Computed values

B on Si's site next to Pt on Si's site in diamond cubic Si in Fd-3m (charge +1, C3v symmetry) was studied in HSE06 at r2SCAN's lattice, where its mean distance from B to 3 Si neighbours (for the defect's B, 64-site cell, one k-point) equals 2.090 Å.